{"compound": "cubic AlAs", "system": "point defect Si_As", "method": "DD-RSH-CAM", "Si–Al nearest-neighbour bond length for charge 0 [Å]": 2.42, "Si off-site displacement, q = 0 [Å]": 0.06}
{"compound": "single Al impurity atom in amorphous BN with sp² bonding", "system": "E_F at midgap", "method": "PBEsol on r2SCAN geometries", "remark": "not checked against measurements; the glass is a bond-switching model", "energetically favoured charge state [e]": 1}